| crystal | symmetry | theory | remark | Hf2TiN2O3–Hf2ZrN2O3 mixing energy (Amm2 endmembers as reference) [meV atom⁻¹] |
|---|---|---|---|---|
| monoclinic Hf4ZrTiN4O6 | Cm | PBEsol+U | doubtful: it includes the strain energy of another functional's geometry | 2.884 |